DFT results

[r2SCAN+D4] C₂₂H₂₄S₂ [P1̄], at 1 GPa (remark: doubtful): mean electron effective mass = 3.10 electron masses
[SCAN] C6H4S4 [P-1], at 4.5 GPa (remark: doubtful): mean electron effective mass = 1.86 electron masses
[WC] LiNbO3-type ZnSnO3 [R3c], +3.6% uniaxial strain along [1-100], other dimensions held: mean electron effective mass = 0.17 electron masses
[AM05] Cu₂MnTiS₄ [Fmm2], on the lattice of Cu2MnZrS4: mean electron effective mass = 0.80 electron masses
[mBJ] In₂Si₂O₇ [P2₁/m]: mean electron effective mass = 0.43 electron masses
[PBEsol] Cd3Mg3S2Se4 [P3m1], -3% uniaxial strain along [11-20]: mean electron effective mass = 0.15 electron masses
[PBEsol] Y₂TaNbO₈ [P2]: mean electron effective mass = 2.46 electron masses
[HLE16] TeAsI [P2₁/m], +2.4% biaxial strain in the (100) plane (remark: doubtful): mean electron effective mass = 0.47 electron masses
[LDA] C₄H₄TlI₃N₂ [P1̄] (remark: doubtful): mean electron effective mass = 1.86 electron masses
[TASK] C2N2O6S2 [C2/c] (remark: doubtful): mean electron effective mass = 6.31 electron masses
[r2SCAN] HgMg2Zn2SeTe4 [Cm], +1% biaxial strain in the (010) plane: mean electron effective mass = 0.11 electron masses
[rVV10] C₁₈H₁₆N₂O₄ [P1̄], at 1.5 GPa (remark: doubtful): mean electron effective mass = 2.62 electron masses
[r2SCAN+D3(BJ)] SeOI₂ [Pmmn]: mean electron effective mass = 0.32 electron masses
[HSE06+D3] POF [P21]: mean electron effective mass = 1.30 electron masses
[PBEsol] Hf₂ZrNi₄As₄ [I4̄2m] (remark: doubtful): mean electron effective mass = 0.57 electron masses
[PBEsol] Cd₃Zn₃Se₅Te [P3m1], +1.6% biaxial strain in the (0001) plane: mean electron effective mass = 0.06 electron masses